{"compound": "RbHTeO3", "space_group": "P-1, triclinic", "method": "GW (G₀W₀@r²SCAN)", "calculated band gap [eV]": 5.73}
{"compound": "LuMgPd2", "space_group": "P4/mmm", "method": "DFT (r2SCAN)", "volume [Å³ per atom]": 18.0}
{"compound": "Cu2TeI", "space_group": "P4mm, tetragonal", "method": "r²SCAN+rVV10", "least plasma energy over polarisations [eV]": 0.66, "share of sunlight that a flat surface absorbs [%]": 63, "plasmonic quality −ε1/ε2 at 633 nm": 0.00, "reflectance at 633 nm [%]": 31}
{"compound": "potassium triborate", "space_group": "Cm, monoclinic", "method": "r²SCAN+rVV10", "net moment [μB per atom]": 0.00}
{"compound": "Ti2AlB2", "space_group": "R-3m, rhombohedral", "method": "r²SCAN+rVV10", "net moment [μB per atom]": 0.00}
{"compound": "PbPt(CN)4", "space_group": "P2/c, monoclinic", "method": "r²SCAN+rVV10", "lowest optical vibration at Γ [cm⁻¹]": 25, "highest vibration at Γ, with the longitudinal shift [cm⁻¹]": 2226}
{"compound": "LiPt3BeZn", "space_group": "P3m1, trigonal", "method": "DFT (r2SCAN)", "volume [Å³ per atom]": 12.6}
{"compound": "TcMnAs", "space_group": "P-62m, hexagonal", "method": "DFT (r2SCAN)", "volume [Å³ per atom]": 14.8}
{"compound": "TlNi2RhS4", "space_group": "Fmm2, orthorhombic", "method": "DFT (PBEsol)", "calculated band gap [eV]": 0.00}
{"compound": "Cs2Ag3Cl", "space_group": "P-3m1", "method": "vdW-DF-cx", "net moment [μB per atom]": 0.00}
{"compound": "HgZnF4", "space_group": "P2/c, monoclinic", "method": "DFT (r2SCAN)", "energy of formation [eV per atom]": -2.08}
{"compound": "potassium niobate", "space_group": "Pnma, orthorhombic", "expt.": "KNbO3 (orthorhombic, Amm2): density 4.617 g/cm³", "method": "DFT (r2SCAN)", "density [g/cm³]": 4.60, "energy above competing phases [meV/atom]": -62, "cohesive energy [eV/atom]": 5.94}